Computed values

According to hybrid DFT (HSE06), the Ge_N defect in wurtzite GaN in P6₃mc (charge +2, spin 3/2, about C3v symmetry, nucleus: Ga with 3 N at 1.90 Å and 1 Ge at 2.41 Å, 2.41 Å from the atom with the most spin) has a nuclear quadrupole coupling constant (NQCC) of gallium-69 of 58.4 MHz, an asymmetry parameter η of 0.00, a site spin magnetisation (Voronoi-cell integration) of 0.111 electrons, an atomic s spin population ρs (PAW sphere) of -0.008 electrons, a Np↑ − Np↓ in the atom's PAW sphere of 0.051 electrons and a Nd↑ − Nd↓ in the atom's PAW sphere of 0.030 electrons.

At the r2SCAN on HSE06 geometries level, the C_O-v_O associate in beta-Ga₂O₃ (charge +1, spin 1/2, on the O site with 3 Ga at a mean 1.91 Å and the O site with 4 Ga at a mean 2.01 Å, about Cs symmetry, nucleus: Ga with 3 O at 1.87 to 1.89 Å and 1 C at 1.94 Å, 1.94 Å from the atom with the most spin) (remark: this charge is never the stable one) shows a nuclear quadrupole coupling constant (NQCC) of gallium-69 of -39.5 MHz and a site spin magnetisation (Voronoi-cell integration) of 0.015 electrons.

At the PBEsol on HSE06 geometries level, the Ga_Zn-Oᵢ associate in GaInO₄Zn in P2/m (Ga and Zn ordered in rows, charge 0, spin 1/2, about C1 symmetry, nucleus: Ga with 5 O at 1.82 to 2.25 Å, 4.21 Å from the atom with the most spin) (remark: this charge is never the stable one) shows a nuclear quadrupole coupling constant (NQCC) of gallium-69 of 17.6 MHz and a site spin magnetisation (Voronoi-cell integration) of 0.004 electrons.